Crystal & System & Theory & Remark & C_Q (e²qQ/h) of ¹⁷O [MHz] \\
\hline
amorphous InGaZnO4 (cooled at 270 K/ps) & O atom (bonded to 1 In and 2 Ga; 2.89 Å from the defect) at interstitial H (charge +1; as a hydroxyl; nearest metals Ga at 2.3 Å, Ga at 2.5 Å, In at 3.2 Å, Ga at 3.4 Å and In at 3.5 Å) & LAK on r2SCAN geometries & such values missed their lab check; a learned potential made the glass; includes a lasting rearrangement of the glass & 5.17 \\